the gas-phase dissociative ionization e⁻ + iPrCpH → iPrCp⁺ (rearranged) + H + 2 e⁻ (parent molecule: 1-isopropylcyclopentadiene) was studied in CCSD(T)//ωB97X-D3(BJ), where its thermochemical threshold energy at 0 K equals 10.58 eV.